Compound & Case & Theory & Remark & Result \\
\hline
reaction Ru(hfac)2(CO)2* + O* → Ru(hfac)(CO)2* + CF3C(O)2CHC(CF3)O* on Ru(0001) precovered with 5.0 O per nm² & 1.59 nm² cell, hfac: hexafluoroacetylacetonate & rev-vdW-DF2 & this method missed its lab check on clean surfaces' barriers; only an estimate, as no saddle converged; the clean surface's cell may differ in width; the clean surface's value is doubtful; it binds differently on the clean surface & transition-state destabilisation relative to the clean surface, both energies referenced to the gas (positive = less stable) 2.06 eV \\
bare monoclinic ZrO2(-111) & surface Zr atom (bonded to 6 O, and to I of the adsorbate; 1.2 Å below the adsorbate-free surface's top heavy atom; one of 2 alike) beside intact adsorbed SiH2I2, coverage 0.75 per nm² & r2SCAN ΔSCF on r2SCAN+rVV10 geometries & its lab check passed, but had no case like this; partly dissociated, with a bond stretched by over 18%; at best metastable, as a reacted form is lower; less sure for a transition metal in a compound & Zr 3d5/2 relative binding energy (substrate line set to zero) 0.09 eV; ΔBE_initial(Zr 3d5/2) vs. substrate peak 0.06 eV; ΔBE_final(Zr 3d5/2) vs. substrate peak 0.03 eV \\
reactant complex of the gas-phase protolysis Al(CH3CH(CH3)O)(CH3O)(CH3) + CH3OH → Al(CH3CH(CH3)O)(CH3O)2 + CH4 & in the singlet electronic state & PBE0-D3(BJ)//ωB97X-D3(BJ) & not checked against measurements & ΔH_298 with respect to the isolated reactants -88.4 kJ mol⁻¹ \\
tetragonal-phase HfO$_{2}$ with space group P42/nmc & ε$_{xx}$ = ε$_{yy}$ = +3% referred to the polar phase's (101) plane, this phase's own lowest-energy orientation & DFT-PBEsol & the same calculation in r2SCAN+rVV10 missed its lab check; the tetragonal cell is distorted, and is tetragonal only on average & energy above the polar Pca2_1 film 21.2 meV per formula unit \\
uncharged 180° domain wall in the SnS-prototype SnGeS$_{2}$ monolayer with germanium and sulfur above and tin and sulfur below & started on a row with a lower metal, two walls per 6 cells & DFT-PBEsol & not checked against measurements; the wall may be at a saddle, and functionals differ widely & domain-wall energy per unit length (negative when stripes are favoured) 42.92 meV/Å; polar displacement ratio u$_{max}$/u$_{0}$ (peak between walls over uniform layer) 0.98 \\
GeSe$_{2}$ in the amorphous state & reaction Ge-Se + HBr → Ge-Br + H-Se of one molecule with one Ge-Se bond, a single 2.44 Å bond, picked for its low product energy, between the attacked Ge (bound to 2 Se) and the leaving Se (bound to 2 Ge, bond angle 94°) & transition-state theory on r2SCAN+rVV10 & not checked against measurements; a learned potential made the glass; leaves out any barrier to the bond's final parting; no tunnelling or back reaction & pre-exponential factor including the ZPE term at 900 °C (log10 of the value in s⁻¹) 12.8 \\
ZrSiO$_{4}$ in the amorphous state & one Kr atom, guest stationary in the most stable position of one cell, its centre 2.75 Å from the nearest atom of the empty glass, nearest guest–host pair Kr–O at 2.93 Å & r2SCAN+rVV10 & a learned potential made the glass & net atomic charge on Kr (Bader) 0.01 e; displacement of the most displaced atom of the amorphous host 0.19 angstrom; distortion energy of the glass matrix 0.09 eV \\
reaction Pt(CH3)3Cp(g) + 16 N2O(g) → Pt(s) + 8 CO2(g) + 7 H2(g) + 16 N2(g) & - & RPBE//rev-vdW-DF2 & this method missed its lab check, putting depositions too far uphill & ΔE$_{rxn}$ (electronic) -38.02 eV; Gibbs free energy of reaction at 200 °C and 1 bar partial pressure of each gas -48.81 eV; Gibbs free energy of reaction at 300 °C and 1 bar partial pressure of each gas -50.67 eV; Gibbs free energy of reaction at 400 °C and 1 bar partial pressure of each gas -52.57 eV \\